Compound & Space group & Theory & Volume [Å³ per atom] \\
\hline
V-Ni-Al compound VNi$_4$Al$_5$ & P4/mmm & r2SCAN & 12.3 \\
C$_{13}$H$_9$N$_7$O$_8$S$_2$Zn & C2/c & r2SCAN+rVV10 & 10.8 \\
GdTb(PO$_4$)$_2$ & I-4m2 & r2SCAN & 12.2 \\
RbBa$_2$IO$_6$ & R-3 & r2SCAN & 17.3 \\
Mg-Cr-Bi compound Mg$_{14}$CrBi & Amm2 & r2SCAN & 22.5 \\
Ca6Sn2O & P-3m1 & r2SCAN & 26.4 \\
V-Mn-Co compound VMn$_3$Co$_4$ & I4/mmm & r2SCAN & 11.8 \\
CeNa$_{2}$Rb$_{2}$Se$_{4}$ & C2/m & r2SCAN+rVV10 & 30.3 \\